Q: What does GGA-PBE give for the (001) surface of LaMnSi2 in Cmcm (4.0 Å film)?
A: The magnetic moment per atom is 0.88 μB per atom.

Task: estimate the revPBE result for the (110) surface of B2 NiMn in Pm-3m (12.2 Å film).
Answer: magnetic moment per atom 2.18 μB per atom

Task: estimate the GGA-PBEsol result for NiAs-type chromium(II) telluride in No. 194.
Answer: magnetic moment per atom 1.76 μB per atom
Measurements on CrTe (P63/mmc) find a saturation moment per atom of 1.25 μB.

Task: estimate the r2SCAN meta-GGA result for L11 CuNi.
Answer: magnetic moment per atom 0.19 μB per atom

Q: What does r2SCAN+rVV10 give for the (100) face of Fe₂PdPt in No. 139 (5.7 Å thin film)?
A: The magnetic moment per atom is 1.78 μB per atom.

Q: What does DFT-LDA give for LaO₆RuSr₂ in No. 148?
A: The magnetic moment per atom is 0.30 μB per atom.

Q: What does GGA-PBEsol give for the (100) surface of Cu2Sb-type MnAlGe in P4/nmm (9.6 Å film)?
A: The magnetic moment per atom is 0.74 μB per atom.

Task: estimate the HSE06@PBE result for Rb4MoSe4 in P-43m.
Answer: magnetic moment per atom 0.22 μB per atom

Q: What does DFT-LDA give for a (10-10) film of MnSb (about 10 Å thick)?
A: The magnetic moment per atom is 1.41 μB per atom.

Q: What does GGA-PBEsol give for the (110) face of Fe₃Ni₂ in No. 12 (7.5 Å thin film)?
A: The magnetic moment per atom is 1.88 μB per atom.

Q: What does PBEsol+U give for copper chromium disulfide in No. 160?
A: The magnetic moment per atom is 0.75 μB per atom.

Task: estimate the GGA-PBE result for the (112̄0) face of CrMnTe₂ in No. 164 (4.2 Å thin film).
Answer: magnetic moment per atom 2.03 μB per atom